Calculated properties

Within Boltzmann equation in r2SCAN, with Zn's mass set to 200.6, ZnHf2Zr3Ta2O16 (space group P1, triclinic) (temperature: 300, mass of: Zn, mass: 200.6) is found to have a directionally averaged κL at 300 K from the r2SCAN phonon BTE with one element's mass altered of 2.83 W/m-K, a phonon thermal conductivity κph in the highest-κ direction at 300 K, from the Boltzmann equation with r2SCAN and a modified mass for one element of 3.30 W/m-K, a r2SCAN BTE phonon thermal conductivity κph in the direction of poorest heat conduction at 300 K, with one element assigned a different mass of 2.30 W/m-K, a κL,max/κL,min at 300 K (r²SCAN, BTE, mass of one element modified) of 1.43, a mean phonon thermal conductivity of the isotopically pure crystal at 300 K from the Boltzmann transport equation in r2SCAN, with the mass of one element altered of 2.85 W/m-K and a mean relative phonon linewidth at 300 K (BTE, r2SCAN, one element's mass changed) of 2.46 %. InCrS3 (space group R-3) (temperature: 300, mass of: In, mass: 52.0) was studied in Boltzmann equation in r2SCAN, with In's mass set to 52 (remark: without scattering by spins), where its directionally averaged κL at 300 K from the r2SCAN phonon BTE with one element's mass altered equals 6.32 W/m-K, its phonon thermal conductivity κph in the highest-κ direction at 300 K, from the Boltzmann equation with r2SCAN and a modified mass for one element equals 6.35 W/m-K, its r2SCAN BTE phonon thermal conductivity κph in the direction of poorest heat conduction at 300 K, with one element assigned a different mass equals 6.26 W/m-K, its κL,max/κL,min at 300 K (r²SCAN, BTE, mass of one element modified) equals 1.01, its mean phonon thermal conductivity of the isotopically pure crystal at 300 K from the Boltzmann transport equation in r2SCAN, with the mass of one element altered equals 6.34 W/m-K and its a-axis lattice thermal conductivity κ_lat at 300 K with mass substitution on one element (r2SCAN, phonon BTE) equals 6.35 W/m-K. Within Boltzmann equation in r2SCAN, with As's mass set to 27, AlAsO4 (space group I41md) (temperature: 300, grain: 20, mass of: As, mass: 27.0) is found to have a directionally averaged κL at 300 K from the r2SCAN phonon BTE with one element's mass altered of 39.34 W/m-K, a phonon thermal conductivity κph in the highest-κ direction at 300 K, from the Boltzmann equation with r2SCAN and a modified mass for one element of 46.91 W/m-K, a r2SCAN BTE phonon thermal conductivity κph in the direction of poorest heat conduction at 300 K, with one element assigned a different mass of 35.55 W/m-K, a κL,max/κL,min at 300 K (r²SCAN, BTE, mass of one element modified) of 1.32, a mean phonon thermal conductivity of the isotopically pure crystal at 300 K from the Boltzmann transport equation in r2SCAN, with the mass of one element altered of 39.41 W/m-K and a mean relative phonon linewidth at 300 K (BTE, r2SCAN, one element's mass changed) of 0.73 %. Within Boltzmann equation in r2SCAN, with Ge's mass set to 118.7, ZrGe2O6 (space group P-31m, trigonal) (temperature: 300, mass of: Ge, mass: 118.7) is found to have a directionally averaged κL at 300 K from the r2SCAN phonon BTE with one element's mass altered of 16.37 W/m-K, a phonon thermal conductivity κph in the highest-κ direction at 300 K, from the Boltzmann equation with r2SCAN and a modified mass for one element of 17.04 W/m-K, a r2SCAN BTE phonon thermal conductivity κph in the direction of poorest heat conduction at 300 K, with one element assigned a different mass of 15.01 W/m-K, a κL,max/κL,min at 300 K (r²SCAN, BTE, mass of one element modified) of 1.14, a mean phonon thermal conductivity of the isotopically pure crystal at 300 K from the Boltzmann transport equation in r2SCAN, with the mass of one element altered of 16.88 W/m-K and a mean relative phonon linewidth at 300 K (BTE, r2SCAN, one element's mass changed) of 1.30 %. CsSrBi (space group P4/nmm) (temperature: 300, mass of: Cs, mass: 39.1) was studied in Boltzmann equation in r2SCAN, with Cs's mass set to 39.1, where its directionally averaged κL at 300 K from the r2SCAN phonon BTE with one element's mass altered equals 0.94 W/m-K, its phonon thermal conductivity κph in the highest-κ direction at 300 K, from the Boltzmann equation with r2SCAN and a modified mass for one element equals 1.13 W/m-K, its r2SCAN BTE phonon thermal conductivity κph in the direction of poorest heat conduction at 300 K, with one element assigned a different mass equals 0.56 W/m-K, its κL,max/κL,min at 300 K (r²SCAN, BTE, mass of one element modified) equals 2.02, its mean phonon thermal conductivity of the isotopically pure crystal at 300 K from the Boltzmann transport equation in r2SCAN, with the mass of one element altered equals 0.94 W/m-K and its mean relative phonon linewidth at 300 K (BTE, r2SCAN, one element's mass changed) equals 4.06 %. KTaW2Si6N12 (space group P-62m) (temperature: 300, mass of: K, mass: 85.5) was studied in Boltzmann equation in r2SCAN, with K's mass set to 85.5, where its directionally averaged κL at 300 K from the r2SCAN phonon BTE with one element's mass altered equals 80.47 W/m-K, its phonon thermal conductivity κph in the highest-κ direction at 300 K, from the Boltzmann equation with r2SCAN and a modified mass for one element equals 119.85 W/m-K, its r2SCAN BTE phonon thermal conductivity κph in the direction of poorest heat conduction at 300 K, with one element assigned a different mass equals 1.70 W/m-K, its κL,max/κL,min at 300 K (r²SCAN, BTE, mass of one element modified) equals 70.34, its mean phonon thermal conductivity of the isotopically pure crystal at 300 K from the Boltzmann transport equation in r2SCAN, with the mass of one element altered equals 86.62 W/m-K and its mean relative phonon linewidth at 300 K (BTE, r2SCAN, one element's mass changed) equals 0.25 %. BaHo2PdO5 (space group P4/mbm) (temperature: 300, mass of: Ba, mass: 226.0) was studied in Boltzmann equation in r2SCAN, with Ba's mass set to 226, where its directionally averaged κL at 300 K from the r2SCAN phonon BTE with one element's mass altered equals 2.99 W/m-K, its phonon thermal conductivity κph in the highest-κ direction at 300 K, from the Boltzmann equation with r2SCAN and a modified mass for one element equals 3.63 W/m-K, its r2SCAN BTE phonon thermal conductivity κph in the direction of poorest heat conduction at 300 K, with one element assigned a different mass equals 2.68 W/m-K, its κL,max/κL,min at 300 K (r²SCAN, BTE, mass of one element modified) equals 1.36, its mean phonon thermal conductivity of the isotopically pure crystal at 300 K from the Boltzmann transport equation in r2SCAN, with the mass of one element altered equals 3.01 W/m-K and its mean relative phonon linewidth at 300 K (BTE, r2SCAN, one element's mass changed) equals 3.30 %. cooperite (platinum monosulfide) (temperature: 300, mass of: S, mass: 79.0) was studied in Boltzmann equation in r2SCAN, with S's mass set to 79, where its directionally averaged κL at 300 K from the r2SCAN phonon BTE with one element's mass altered equals 52.80 W/m-K, its phonon thermal conductivity κph in the highest-κ direction at 300 K, from the Boltzmann equation with r2SCAN and a modified mass for one element equals 53.77 W/m-K, its r2SCAN BTE phonon thermal conductivity κph in the direction of poorest heat conduction at 300 K, with one element assigned a different mass equals 50.87 W/m-K, its κL,max/κL,min at 300 K (r²SCAN, BTE, mass of one element modified) equals 1.06, its mean phonon thermal conductivity of the isotopically pure crystal at 300 K from the Boltzmann transport equation in r2SCAN, with the mass of one element altered equals 53.84 W/m-K and its mean relative phonon linewidth at 300 K (BTE, r2SCAN, one element's mass changed) equals 0.28 %. MgAlSiP3 (space group C222, orthorhombic) (temperature: 300, mass of: Si, mass: 72.6) was studied in Boltzmann equation in r2SCAN, with Si's mass set to 72.6, where its directionally averaged κL at 300 K from the r2SCAN phonon BTE with one element's mass altered equals 27.48 W/m-K, its phonon thermal conductivity κph in the highest-κ direction at 300 K, from the Boltzmann equation with r2SCAN and a modified mass for one element equals 31.69 W/m-K, its r2SCAN BTE phonon thermal conductivity κph in the direction of poorest heat conduction at 300 K, with one element assigned a different mass equals 24.73 W/m-K, its κL,max/κL,min at 300 K (r²SCAN, BTE, mass of one element modified) equals 1.28, its mean phonon thermal conductivity of the isotopically pure crystal at 300 K from the Boltzmann transport equation in r2SCAN, with the mass of one element altered equals 28.14 W/m-K and its mean relative phonon linewidth at 300 K (BTE, r2SCAN, one element's mass changed) equals 0.49 %. calcite-type gallium borate (space group R-3c, rhombohedral) (temperature: 300, mass of: Ga, mass: 27.0) was studied in Boltzmann equation in r2SCAN, with Ga's mass set to 27, where its directionally averaged κL at 300 K from the r2SCAN phonon BTE with one element's mass altered equals 28.05 W/m-K, its phonon thermal conductivity κph in the highest-κ direction at 300 K, from the Boltzmann equation with r2SCAN and a modified mass for one element equals 28.47 W/m-K, its r2SCAN BTE phonon thermal conductivity κph in the direction of poorest heat conduction at 300 K, with one element assigned a different mass equals 27.84 W/m-K, its κL,max/κL,min at 300 K (r²SCAN, BTE, mass of one element modified) equals 1.02, its mean phonon thermal conductivity of the isotopically pure crystal at 300 K from the Boltzmann transport equation in r2SCAN, with the mass of one element altered equals 28.56 W/m-K and its mean relative phonon linewidth at 300 K (BTE, r2SCAN, one element's mass changed) equals 0.78 %. Within Boltzmann equation in r2SCAN, with Ta's mass set to 92.9, behierite (tantalum borate) (temperature: 300, mass of: Ta, mass: 92.9) is found to have a directionally averaged κL at 300 K from the r2SCAN phonon BTE with one element's mass altered of 47.38 W/m-K, a phonon thermal conductivity κph in the highest-κ direction at 300 K, from the Boltzmann equation with r2SCAN and a modified mass for one element of 55.45 W/m-K, a r2SCAN BTE phonon thermal conductivity κph in the direction of poorest heat conduction at 300 K, with one element assigned a different mass of 43.34 W/m-K, a κL,max/κL,min at 300 K (r²SCAN, BTE, mass of one element modified) of 1.28, a mean phonon thermal conductivity of the isotopically pure crystal at 300 K from the Boltzmann transport equation in r2SCAN, with the mass of one element altered of 47.59 W/m-K and a mean relative phonon linewidth at 300 K (BTE, r2SCAN, one element's mass changed) of 0.60 %. Within Boltzmann equation in r2SCAN+rVV10, with Rb's mass set to 132.9, Rb2SnTe4 (space group Pnma, orthorhombic) (temperature: 300, mass of: Rb, mass: 132.9) is found to have a directionally averaged κL at 300 K from the r2SCAN phonon BTE with one element's mass altered of 0.28 W/m-K, a phonon thermal conductivity κph in the highest-κ direction at 300 K, from the Boltzmann equation with r2SCAN and a modified mass for one element of 0.32 W/m-K, a r2SCAN BTE phonon thermal conductivity κph in the direction of poorest heat conduction at 300 K, with one element assigned a different mass of 0.23 W/m-K, a κL,max/κL,min at 300 K (r²SCAN, BTE, mass of one element modified) of 1.40, a mean phonon thermal conductivity of the isotopically pure crystal at 300 K from the Boltzmann transport equation in r2SCAN, with the mass of one element altered of 0.28 W/m-K and a mean relative phonon linewidth at 300 K (BTE, r2SCAN, one element's mass changed) of 5.10 %. ordered In0.25Al0.75Sb (space group P-43m, cubic) (temperature: 300, mass of: In, mass: 27.0) was studied in Boltzmann equation in r2SCAN+rVV10, with In's mass set to 27, where its directionally averaged κL at 300 K from the r2SCAN phonon BTE with one element's mass altered equals 34.79 W/m-K, its phonon thermal conductivity κph in the highest-κ direction at 300 K, from the Boltzmann equation with r2SCAN and a modified mass for one element equals 34.79 W/m-K, its r2SCAN BTE phonon thermal conductivity κph in the direction of poorest heat conduction at 300 K, with one element assigned a different mass equals 34.79 W/m-K, its κL,max/κL,min at 300 K (r²SCAN, BTE, mass of one element modified) equals 1.00, its mean phonon thermal conductivity of the isotopically pure crystal at 300 K from the Boltzmann transport equation in r2SCAN, with the mass of one element altered equals 35.57 W/m-K and its mean relative phonon linewidth at 300 K (BTE, r2SCAN, one element's mass changed) equals 0.24 %. Within Boltzmann equation in r2SCAN+rVV10, with Mg's mass set to 50.9, MgVS2 (space group R-3m) (temperature: 300, mass of: Mg, mass: 50.9) (remark: without scattering by spins) is found to have a directionally averaged κL at 300 K from the r2SCAN phonon BTE with one element's mass altered of 9.57 W/m-K, a phonon thermal conductivity κph in the highest-κ direction at 300 K, from the Boltzmann equation with r2SCAN and a modified mass for one element of 10.16 W/m-K, a r2SCAN BTE phonon thermal conductivity κph in the direction of poorest heat conduction at 300 K, with one element assigned a different mass of 9.27 W/m-K, a κL,max/κL,min at 300 K (r²SCAN, BTE, mass of one element modified) of 1.10, a mean phonon thermal conductivity of the isotopically pure crystal at 300 K from the Boltzmann transport equation in r2SCAN, with the mass of one element altered of 9.81 W/m-K and an a-axis lattice thermal conductivity κ_lat at 300 K with mass substitution on one element (r2SCAN, phonon BTE) of 9.27 W/m-K. spinel magnesium cobaltite (temperature: 300, mass of: Co, mass: 27.0) was studied in Boltzmann equation in r2SCAN, with Co's mass set to 27, where its directionally averaged κL at 300 K from the r2SCAN phonon BTE with one element's mass altered equals 60.62 W/m-K, its phonon thermal conductivity κph in the highest-κ direction at 300 K, from the Boltzmann equation with r2SCAN and a modified mass for one element equals 60.62 W/m-K, its r2SCAN BTE phonon thermal conductivity κph in the direction of poorest heat conduction at 300 K, with one element assigned a different mass equals 60.62 W/m-K, its κL,max/κL,min at 300 K (r²SCAN, BTE, mass of one element modified) equals 1.00, its mean phonon thermal conductivity of the isotopically pure crystal at 300 K from the Boltzmann transport equation in r2SCAN, with the mass of one element altered equals 61.74 W/m-K and its mean relative phonon linewidth at 300 K (BTE, r2SCAN, one element's mass changed) equals 0.40 %. ZnSiS3 (space group C2221) (temperature: 300, mass of: Zn, mass: 9.0) was studied in Boltzmann equation in r2SCAN+rVV10, with Zn's mass set to 9, where its directionally averaged κL at 300 K from the r2SCAN phonon BTE with one element's mass altered equals 15.57 W/m-K, its phonon thermal conductivity κph in the highest-κ direction at 300 K, from the Boltzmann equation with r2SCAN and a modified mass for one element equals 18.92 W/m-K, its r2SCAN BTE phonon thermal conductivity κph in the direction of poorest heat conduction at 300 K, with one element assigned a different mass equals 9.62 W/m-K, its κL,max/κL,min at 300 K (r²SCAN, BTE, mass of one element modified) equals 1.97, its mean phonon thermal conductivity of the isotopically pure crystal at 300 K from the Boltzmann transport equation in r2SCAN, with the mass of one element altered equals 15.82 W/m-K and its mean relative phonon linewidth at 300 K (BTE, r2SCAN, one element's mass changed) equals 0.59 %.